formula & space group & system & method & calculated least direct gap by G0W0, before the exciton [eV] \\
\hline
Ba3V6O17(O2) & No. 1 & gap: G0W0 & G0W0@r2SCAN & 4.06 \\
B6O3N4 & No. 176 & gap: G0W0 & G0W0@r2SCAN & 7.34 \\